crystal & case & method & remark & Ga 2p3/2 CLS relative to the substrate component [eV] \\
\hline
clean amorphous InGaZnO$_{4}$ surface & surface Ga atom (bonded to 3 O, and to C of the adsorbate; 1.0 Å below the adsorbate-free surface's top heavy atom) beside reacted AlEt3 (split into C4H10Al (on O) and C2H5 (on Ga)), θ = 0.86 nm⁻² & HSE06 ΔSCF on r²SCAN+rVV10 geometries & its lab check passed, but had no case like this; one small patch, and a learned potential made the glass; other products may be lower & 0.04 \\